Calculations on an O atom (bonded to 2 In, 1 Ga and 1 Zn; 2.78 Å from the defect) at an O vacancy holding one H (charge +1; as H on metal; the missing O was bonded to 3 In and 1 Zn; nearest metals In at 2.1 Å, In at 2.1 Å, In at 2.5 Å, Zn at 2.7 Å and Ga at 3.1 Å) in amorphous InGaZnO4 (cooled at 3 K/ps) with LAK on r²SCAN geometries (remark: such values missed their lab check; a learned potential made the glass) yield a ¹⁷O C_Q of -1.80 MHz. Calculations on an N atom (in C6H20HfN3O3Zr; bonded to 2 C and Zr; one of 3 alike) of the adsorbed product of the step Hf-O-H* + Zr(NMe2)4 → Hf-O-Zr(NMe2)3* + HNMe2 (earlier: HfCl4 binds at O-H and loses Cl as HCl, then H2O replaces the grafted group's Cl with OH, releasing HCl (three times)) on α-cristobalite SiO2 (101) with silanol number α_OH = 4.9 nm⁻² (single silanols) (surface concentration Γ = 0.61 nm⁻²) with r²SCAN ΔSCF on r²SCAN+rVV10 geometries (remark: not checked against measurements; the product may have lower forms) yield a core-level shift (CLS) of N 1s relative to N with 2 C and one Zr as bonded neighbours in the isolated Zr(NMe2)4 molecule of 0.14 eV, an initial-state component of the N 1s chemical shift with respect to nitrogen bonded to 2 C and one Zr in gaseous tetrakis(dimethylamino)zirconium of 0.74 eV and a final-state (screening) part of the N 1s shift (relative to N bonded to 2 C and Zr in gaseous Zr(NMe2)4) of -0.60 eV.